We ran HSE06 on Ca on Ga's site next to Mg on Ga's site in wurtzite GaN (P63mc) (in its lowest form at each charge) (remark: not checked against measurements) and found that its (0/-1) level relative to the valence band maximum is 0.40 eV, its pressure coefficient of the (0/-1) charge transition level with respect to the valence band edge is -3 meV/GPa and its pressure coefficient of EC − ε(0/-1) is 41 meV/GPa.

We ran r²SCAN on the Y_Al–V_O pair in alpha-aluminum(III) oxide (μ_tot(q = 0) = 0 μB, μ_tot(q = -1) = 1 μB) (remark: this method missed its lab check) and found that its (0/-1) level relative to the valence band maximum is 6.08 eV and its (0/-1) level's depth below the conduction band minimum is 1.07 eV.